## InGaAsSb [P4mm], +1.5% biaxial strain in the (001) plane, other dimensions held
r2SCAN meta-GGA results
mean distance to the nearest neighbour: 2.667 Å
shortest distance from Ga to its first shell of neighbours: 2.733 Å
longest distance from Ga to its first shell of neighbours: 2.816 Å

## Cu2Ni [P-3m1], under uniaxial strain of +2.25% in the [11-20] direction, other dimensions fixed
r2SCAN meta-GGA results
mean distance to the nearest neighbour: 2.489 Å
shortest distance from Ni to its first shell of neighbours: 2.489 Å
longest distance from Ni to its first shell of neighbours: 2.549 Å

## HLaSe2 [P21/m], cell parameters taken from LaHS2
r2SCAN meta-GGA results
mean distance to the nearest neighbour: 2.168 Å
mean distance from the Se site to its first shell of neighbours: 2.625 Å

## FeRhSi2 [P4/mmm], cell parameters taken from FeCoSi2
r2SCAN meta-GGA results
mean distance to the nearest neighbour: 2.376 Å
mean distance from the Rh site to its 8 nearest neighbours: 2.376 Å